{"formula": "Sn3Cl4Br2", "sg": "P-3m1", "xc": "r2SCAN+rVV10", "cell volume per atom [A^3/atom]": 30.5}
{"formula": "antiperovskite Co4N", "xc": "PET-OMat-S (machine-learned potential)", "cell volume per atom [A^3/atom]": 10.3}